DFT results

Task: estimate the PBE result for Zr3HfO8 (Amm2, orthorhombic) (+0.75% uniaxial strain parallel to [010]).
Answer: average volume per atom 12 Å^3/atom

Task: estimate the r²SCAN result for ZrHfO4 (I4_1/a, tetragonal) (under biaxial strain of +3% in the (001) plane).
Answer: average volume per atom 12 Å^3/atom